DFT results

According to SCAN+rVV10, IrFeTiHf (space group F-43m) has a D(E) averaged from about 0.4 eV below to about 0.4 eV above E<sub>F</sub> of 0.461 states/eV per atom, a spin polarization ratio near the Fermi energy of 40.25 % and a highest spin magnetic moment among all atomic sites of 1.740 Bohr magnetons. According to PBEsol, Os replacing Ir in GaIrFeHf (space group F-43m) (1 in every 8 substituted) has a D(E) averaged from about 0.4 eV below to about 0.4 eV above E<sub>F</sub> of 0.573 states/eV per atom. At the HSE06 level, a neutral Sr vacancy (next to 5 Ga and 3 Ir) in Sr2IrGa2 (space group C2/m) (30-atom cell) shows a D(E) averaged from about 0.4 eV below to about 0.4 eV above E<sub>F</sub> of 0.537 states/eV per atom. At the HSE06 level, a neutral vanadium vacancy (next to 8 V) in WV<sub>3</sub> (space group Fm-3m) (32 atoms per supercell) shows a D(E) averaged from about 0.4 eV below to about 0.4 eV above E<sub>F</sub> of 1.037 states/eV per atom.